* AlInSc₂O₆ (space group Cm): MACE-MPA-0 (machine-learned potential) Voigt–Reuss–Hill shear modulus 38.67 GPa, Young's modulus (Voigt–Reuss–Hill average) 100.1 GPa, highest Γ-point phonon frequency of the simulation cell 682.2 1/cm
* Y₄P₃N (space group Pm-3m): PBE Voigt–Reuss–Hill shear modulus 66.71 GPa, Young's modulus (Voigt–Reuss–Hill average) 161.7 GPa, highest Γ-point phonon frequency of the simulation cell 316.4 1/cm, Poisson's ratio (Voigt–Reuss–Hill average) 0.212, longitudinal acoustic velocity (polycrystalline average) 6.307 km s⁻¹, polycrystalline transverse sound velocity 3.815 km s⁻¹
* SnGe₂N₄ (space group P2₁/m): PET-OMAD-S (machine-learned potential) Voigt–Reuss–Hill shear modulus 63.86 GPa, Young's modulus (Voigt–Reuss–Hill average) 168.7 GPa, highest Γ-point phonon frequency of the simulation cell 871.4 1/cm, energy of mixing ΔE_mix (reference states: Sn₃N₄ and Ge₃N₄, both in space group P63/m) 33.51 meV/atom
* MgCu3 (space group R-3m): PET-OMAD-S (machine-learned potential) Voigt–Reuss–Hill shear modulus 30.67 GPa, Young's modulus (Voigt–Reuss–Hill average) 83.57 GPa, elastic modulus C11 155.2 GPa, elastic modulus C12 70.35 GPa, elastic modulus C13 64.27 GPa, elastic modulus C33 207.3 GPa